| crystal | symmetry | functional | result |
|---|---|---|---|
| La<sub>8</sub>AsP<sub>3</sub>S<sub>4</sub> | R-3m, No. 166 | r2SCAN+rVV10 | V<sub>zz</sub>(As) 1.13 ×10²¹ V/m²; arsenic electric field gradient (EFG) asymmetry parameter 0.00; magnitude of the As quadrupole coupling constant 8.46 MHz; highest-frequency As NQR line 4.23 MHz; V<sub>zz</sub>(P) 0.48 ×10²¹ V/m²; phosphorus electric field gradient (EFG) asymmetry parameter 0.01 |
| ordered Rb<sub>0.5</sub>Li<sub>0.5</sub>Br | Cmcm, No. 63 | r2SCAN+rVV10 | m*<sub>DOS</sub> (electrons) 0.38 m_e; effective density of states in the conduction band at 300 K 5.9e+18 cm⁻³; energy separation between the two lowest conduction bands 1.54 eV; effective mass of holes 1.4 m_e; valence-band density-of-states effective mass 6.1 m_e; N<sub>V</sub> (300 K) 3.8e+20 cm⁻³ |
| BaTiGe<sub>3</sub>O<sub>9</sub> | P-6c2, No. 188 | r2SCAN meta-GGA | V<sub>zz</sub>(Ba) 13.5 ×10²¹ V/m²; barium electric field gradient (EFG) asymmetry parameter 0.00; magnitude of the Ba quadrupole coupling constant 76.8 MHz; highest-frequency Ba NQR line 38.4 MHz; V<sub>zz</sub>(Ti) -0.37 ×10²¹ V/m²; titanium electric field gradient (EFG) asymmetry parameter 0.00 |
| BaAuSbTe<sub>3</sub> | P2<sub>1</sub>/m, No. 11 | r2SCAN+rVV10 | average partial charge on barium by Bader partitioning 1.38 e; average partial charge on gold by Bader partitioning -0.29 e; average partial charge on antimony by Bader partitioning 0.74 e; average partial charge on tellurium by Bader partitioning -0.61 e |